According to hybrid DFT (HSE06), Hg₃BeS₄ in P-43m, no. 215 has a heat of formation of -0.4 eV atom⁻¹.
According to MS0, Ba₃OS₂ in P-3m1, no. 164 has a heat of formation of -2.4 eV atom⁻¹.
At the MACE-MPA-0+D3(BJ) (machine-learned potential) level, RbKCaSnO4 in P2/m shows a heat of formation of -2.2 eV atom⁻¹.
According to LAK, LaMgNS in P4/mmm, no. 123 has a heat of formation of -1.4 eV atom⁻¹.
At the WC level, Zn₂Ag₂Sr in I4/mmm, no. 139 shows a heat of formation of -0.2 eV atom⁻¹.
According to DFT (r2SCAN), HgCd₃Se₄ in R3m, no. 160 has a heat of formation of -0.6 eV atom⁻¹.
According to hybrid DFT (HSE06), PdVTi₂ in P4₂/mmc, no. 131 has a heat of formation of -0.3 eV atom⁻¹.
According to r2SCAN+D3(BJ), GaPS2Se2 in C2 has a heat of formation of -0.5 eV atom⁻¹.
According to HSE06+D3(BJ), MoTaSe₃Te in P3m1, no. 156 has a heat of formation of -0.7 eV atom⁻¹.
According to DFT (PBEsol), Ta₂Cd₂O₇ in Fd-3m, no. 227 has a heat of formation of -2.3 eV atom⁻¹.
According to rMS-RPBEl, YScSeS in Cm (remark: doubtful: it includes the strain energy of another functional's geometry) has a heat of formation of -1.8 eV atom⁻¹.
At the DFT (PBEsol) level, Cs2SrMnBr6 in P-3m1 shows a heat of formation of -1.7 eV atom⁻¹.